First-principles data

[r2SCAN + T-matrix and Boltzmann transport] bixbyite In2O3 in Ia-3, Pt on In's site, S6-symmetric In site, charge +2, 1 unpaired electron, no free-carrier scattering, 1e20 defects/cm³ (remark: this method missed its lab check on dopants that give free carriers; the defect's scattering is probably a little low; leaves out scattering by the defect's spin or reorientation; sensitive to a small gap between the defect's levels): phonon thermal conductivity degradation (T = 300 K) = 8.5 %, defect contribution to the thermal resistivity at room temperature = 6.9 m K/kW